{"formula": "La8AuZn2", "sg": "C2/m", "xc": "DFT (r2SCAN)", "calculated band-gap energy [eV]": 0.00}
{"formula": "Rb2Li2CeTe4", "sg": "C2/m", "xc": "hybrid DFT (HSE06)", "calculated band-gap energy [eV]": 1.28}